| formula | symmetry | case | method | remark | result |
|---|---|---|---|---|---|
| single Y impurity atom in glassy SiO2 with 1 OH group to 6 Si | - | ensemble mean over amorphous models, lowest-energy site in each | DD-PBE0 on r2SCAN geometries | not checked against measurements; the glass is a bond-switching model | (+1/+3) transition level above the valence band 4.51 eV; (0/+1) donor level above the valence band 8.27 eV |
| atomic chlorine incorporated interstitially just below the Si-terminated (011) facet of IrSi | - | with b < a < c, Cl loading of 1.3 atoms/nm², energetically preferred site 2.15 to 4.3 Å deep | BEEF-vdW on rescaled rev-vdW-DF2 geometries | the same calculation in rev-vdW-DF2 missed its lab check on pure metals; a whole plane shifted sideways, so it may depend on the slab's size; metastable, as a structure with a displaced host atom lies lower | energy change on inserting one Cl atom into the solid from gaseous HCl with evolution of ½ H2 gas (negative if energy is released) 4.98 eV; energy relative to adsorbed Cl 6.33 eV |
| amorphous Ga2O3 | - | O atom (neighbours Ga at 1.81 Å (which has 4 O), Ga at 1.82 Å (4 O), Ga at 1.92 Å (3 O); 3.01 Å from the defect) at an O vacancy (charge 0; the missing O was bonded to 3 Ga; nearest metals Ga at 1.6 Å, Ga at 1.6 Å, Ga at 2.7 Å, Ga at 3.1 Å and Ga at 3.6 Å), 1 eV broadening, energy scale calibrated to ZnO's measured peak | LAK with a full core hole on r2SCAN geometries | such values missed their lab check; a learned potential made the glass | rising-edge energy at 0.25 Mb in the O K-edge absorption spectrum 532.91 eV; O K-edge absorption centroid position in the 528–548 eV window 539.01 eV; X-ray absorption peak energy Ep (O K edge, 1st of 2 peaks) 536.0 eV; hν at the 2nd of 2 O K-edge absorption maxima 546.2 eV |
| fluorinated m-HfO2(-111) slab with 18.3 F atoms per nm² of surface | - | surface F atom (bonded to Hf, and to Hf of the adsorbate; level with the adsorbate-free surface's top heavy atom; one of 2 alike) beside intact adsorbed HfI4, surface coverage 0.76 nm⁻² | r2SCAN ΔSCF on r2SCAN+rVV10 geometries | its lab check passed, but had no case like this; the surface is metastable, as it has a lower form; at best metastable, as a reacted form is lower; a bond of the surface opens | EB(F 1s) (adsorbate-free surface E_vac = 0, calibrated to one experimental line) 692.07 eV |
| layered hexagonal (held flat) Al0.75Sc0.25N with C on 4.17% of the anion sites and O on 4.17% of the anion sites | - | zero external stress, random alloy modelled by one Al36Sc12C2N44O2 SQS | r2SCAN meta-GGA | not checked against measurements | a-axis length 3.388 Å; unit-cell parameter c 4.307 Å |
| aqueous-phase H3PO4 attack cleaving the Ti–N linkage of the Ti(OH)3-NHTi(OH)3 cluster representing an oxidized titanium nitride surface | - | 3 additional explicit water molecules, 1 M etchant, pathway in which the metal first binds the incoming group | ωB97M-V/C-PCM//B3LYP-D4 | this method missed its lab check; rough, as its top isn't a saddle; the metal has fewer neighbors than in many solids, so may react far more easily than its film; the metal may hold too few waters; ωB97M-V's barriers on metals are below measured ones; forms with a further bridge, which can be much lower, were left out | activation free energy at 25 °C (largest rise from the reactants or any earlier minimum) 56.7 kJ mol⁻¹; log₁₀(k_TST/s⁻¹) per bond (25 °C, [etchant] = 1 M) 2.9 |
| third transition state in the aqueous cleavage of the Si-Si bond of SiH3-SiH3 (a cluster model of silicon) by water | - | 4 further explicit waters, in pure water, associative path; at this point: 2 H transfers | ωB97M-V/SMD//B3LYP-D4 | - | central Si atomic charge (IAO) 1.01 e; intrinsic atomic orbital (IAO) charge of the departing silicon -0.15 e |
| pristine W(110) | - | O atom (in C5H7CuO2; bonded to C and Cu, and to W of the surface) of the adsorbed product of the step Cu(acac)2 → Cu(acac)* + acac*, surface coverage 0.88 nm⁻² | PBEsol ΔSCF on r2SCAN+rVV10 geometries | not checked against measurements; the product may have lower forms | O 1s BE shift from O with 2 bonded H neighbors in H2O vapor (WF of the adsorbate-free surface added) -3.95 eV |
| amorphous oxide with a metal composition of In:Ga:Zn = 3:1:2 | - | Ga atom (neighbours O at 1.83, 1.87, 2.00 and 2.11 Å; H at 1.71 Å; nearest metal In at 2.87 Å; 1.71 Å from the defect) at an O vacancy holding one H (charge +1; as H on metal; the missing O was bonded to 3 In and 1 Ga; nearest metals Ga at 1.9 Å, In at 2.2 Å, In at 2.3 Å, In at 2.7 Å and Zn at 3.0 Å) | LAK on r2SCAN geometries | such values missed their lab check; a learned potential made the glass | C_Q (e²qQ/h) of ⁷¹Ga -21.1 MHz; electric field gradient asymmetry parameter 0.62 |
| cubic boron arsenide | - | arsenic-on-boron antisite, total spin moment of 1 μB in the +1 charge state and 0 μB in the 0 charge state | r2SCAN meta-GGA | such energies were too low in their lab check | vertical luminescence energy for conduction-band electron capture, initial defect charge +1 0.40 eV; vertical excitation energy from the defect level to the CBM, initial charge state 0 0.50 eV; vertical emission energy for radiative hole capture at charge state 0 0.88 eV; vertical absorption energy for exciting a valence band electron to the defect at charge +1 0.98 eV |
| orthorhombic dimolybdenum carbide | Pbcn | rhodium diffusing by the vacancy mechanism, replacing molybdenum, paired with a molybdenum vacancy, axes a < c < b, rich limits from the pure elements or spontaneous vacancy formation, competing compounds not considered | PBEsol on r2SCAN geometries | the same calculation in r2SCAN missed its lab check; diffusion in real samples may be far faster | activation energy for diffusion including vacancy formation in the molybdenum-rich limit 5.39 eV; activation energy for diffusion including vacancy formation in the carbon-rich limit 5.09 eV |
| bare Co(0001) | - | Cl atom (in Cl2Mo; bonded to Mo, and to Co of the surface; one of 2 alike) of the adsorbed product of the step MoCl3* → MoCl2* + Cl* (earlier: MoCl5 dissociates at its bond to Cl, then the fragment gives Cl to the face), coverage 1.19 per nm² | PBEsol ΔSCF on r2SCAN+rVV10 geometries | not checked against measurements; the product may have lower forms | Cl 2p3/2 binding energy shift relative to Cl bonded to H in gas-phase HCl (work function of the adsorbate-free surface added) -3.61 eV |
| amorphous Al2O3 capped with amorphous ZrO2 | - | O atom (bonded to 3 Zr at 2.09 to 2.21 Å; 2.5 Å from the defect's centre; 2.7 Å into the amorphous ZrO2 from the interface) at an O vacancy (charge -2; 4.2 Å into the amorphous ZrO2 from the interface) in a stack | r2SCAN ΔSCF on HSE06 geometries | atoms' shifts narrowly missed their lab check; one small model of the interface | ΔBE(O 1s) vs. the interior mean of defect-free amorphous ZrO2 -0.59 eV |
| α-quartz silica | P3221 | substitutional nitrogen impurity at the oxygen site neighboring a sodium interstitial defect, charge +1, spin 1/2, about C1 symmetry, nucleus: Si with 3 O at 1.59 to 1.63 Å and 1 N at 1.72 Å, 1.72 Å from the atom with the most spin | r2SCAN on HSE06 geometries | - | net unpaired spin inside the atomic Voronoi polyhedron 0.002 electrons |
| substitutional Ti on Ni sites at the NiAl(110)/TaN(0001) interface (WC-type TaN, Ta-terminated) | - | one impurity atom per 1.51 nm², near-coincidence match of 13:20 surface cells, in-plane rotation 16.1°, misfit accommodated by straining TaN 1.5% and -0.6% | r2SCAN meta-GGA | not checked against measurements; an idealized interface, with no sites tried inside the TaN; the host has moments that may be an artifact; the conductor would break within itself first | substitutional-solute segregation energy to the NiAl fracture surface from bulk NiAl (negative for favorable segregation) -0.99 eV |
| the aqueous oxidation of the Si-Si bond of Si(SiH3)F2-SiH3 (a cluster model of silicon) by HO2⁻ | - | 1 further explicit water, etchant at 1 mol/L, multistep oxidation | ωB97M-V/C-PCM//B3LYP-D4 | this method missed its lab check; no saddle was found, so a constrained structure stands in for it; with so few waters the separated reactants lie too high, so the etchant seems too reactive | Gibbs free energy of the first transition state (Si-O bond formation) relative to the separated reactants at 25 °C 14.3 kJ mol⁻¹ |
| amorphous In-Ga-Zn oxide (In:Ga:Zn = 2:1:3) | - | In atom (with a share of the trapped electrons; neighbours O at 2.07, 2.21, 2.34 and 2.47 Å; nearest metal In at 2.72 Å; 2.84 Å from the defect) at interstitial H (charge -1; as a hydroxyl; nearest metals Ga at 2.3 Å, Zn at 2.6 Å, Ga at 2.6 Å, In at 2.8 Å and In at 2.8 Å) | HSE06 on r2SCAN geometries | such values missed their lab check, which had only other elements; a learned potential made the glass; metals trap two of the electrons, and in HSE06 such forms are almost never as stable as charge +1; includes a lasting rearrangement of the glass; the sign means little, as η is near 1 | ¹¹⁵In quadrupolar coupling constant C_Q -343 MHz; electric field gradient asymmetry parameter 0.93 |
| t-HfO2 (101) slab in vacuum (P42/nmc, 6 cation layers) | - | indexed on a 3.6 × 3.6 × 5.2 Å cell, with 2 H2O taken up on each face, doped with 2 Y for Hf and 1 O vacancy per 45 Å² cell, dopants in the outermost cation layer at the face with the lower vacuum level before doping | r2SCAN+rVV10 | not checked against measurements; includes the doped film's leaving its phase | ⟨ECoN⟩ of Y 6.65; average bond length around yttrium 2.303 Å; average Bader charge on the yttrium atoms 2.26 e; d_min(Y–Y) 3.56 Å; min. V_O–Y spacing 2.04 Å; mean change in the vectors of bonds distant from the dopant sites 0.22 Å |
| aqueous Si–H bond cleavage in SiF3-H by H2O with the assistance of H3PO4 | - | plus 3 explicit H2O, etchant conc. 1 M, proceeding associatively | ωB97M-V/SMD//B3LYP-D4 | this method missed its lab check | Gibbs free energy of association of the separated reactants into the reactant complex at 25 °C 29.3 kJ mol⁻¹; G(TS1) − G(separated reactants) for Si–O bond formation with H transfer at 25 °C 54.6 kJ mol⁻¹; ΔG of the adduct intermediate with respect to the separate reactants at 25 °C 12.1 kJ mol⁻¹; Gibbs free energy of TS2 (Si–H bond cleavage with H transfer) relative to the separated reactants at 25 °C 72.8 kJ mol⁻¹; ΔGPC relative to isolated reactants (T = 25 °C) -62.1 kJ mol⁻¹ |
| Si3H8* → SiH3SiH2* + SiH3* on silicon-terminated C54-TiSi2(111) with 1.7 preadsorbed C6H6/nm² | - | slab cell with a surface area of 1.82 nm² | RPBE//rev-vdW-DF2 | it binds differently on the clean surface; the clean surface's cell may differ in width | difference in gas-referenced transition-state energy between the covered and clean surfaces (covered − clean) 0.62 eV |
| diamond cubic Si | Fd-3m | Bi on Si's site next to Pt on Si's site, net spin 1 μB at charge 0 and 0 μB at charge -1, in a metastable form at charge -1 | DD-r2SCAN | the spin is unsure; such barriers missed their lab check, and real ones can be far lower | Marcus barrier for electron capture in charge state 0 0.15 eV; Marcus barrier for hole capture in charge state -1 2.30 eV |
| aluminum nitride | - | substitutional boron impurity at the aluminum site neighboring a substitutional scandium impurity at the aluminum site, charge -1, spin 1/2, about C1 symmetry, nucleus: N with 4 Al at 1.89 to 1.94 Å and 1 Sc at 2.86 Å, 2.86 Å from the atom with the most spin | r2SCAN on HSE06 geometries | - | CQ(¹⁴N) 0.57 MHz; net unpaired spin inside the atomic Voronoi polyhedron 0.044 electrons |
| rhombohedral germanium telluride | R3m | polar rhombohedral phase, (0001)[-12-10] shear, remaining stresses relaxed | RPBE | the same calculation in r2SCAN missed its lab check; the functionals may not fail in the same way; the crystal gives way abruptly | theoretical shear strength at the first true-stress peak 0.65 GPa |
| m-zirconium dioxide | - | substitutional zinc impurity at the zirconium site, total spin moment of 2 μB in the +2 charge state and 1 μB in the +1 charge state | HSE06 hybrid DFT | the same atoms are lower as another defect; one charge is never the lowest (negative U) | mass-weighted lattice relaxation ΔQ between the +2 and +1 charge states 3.45 amu^½ Å; largest atomic displacement between the +2 and +1 charge states 0.33 Å |